Compound & Symmetry & Method & avg. NN distance at the Pt site (4 neighbors) [angstrom] \\
\hline
platinum diphosphide & #15 & r²SCAN & 2.334 \\